Calculated properties

wurtzite GaN (space group P63mc), Cd on Ga's site next to Mn on Ga's site, charge -1, spin 2, about Cs symmetry, nucleus: Ga with 4 N at 1.90 to 1.96 Å, 3.2 Å from the atom with the most spin, mean of 2 alike by PBEsol on HSE06 geometries (remark: the isotropic part lacks core polarization) => ⁶⁹Ga isotropic hyperfine coupling 30.6 MHz, axial hyperfine coupling constant b of ⁶⁹Ga (with A∥ = a + 2b) 1.88 MHz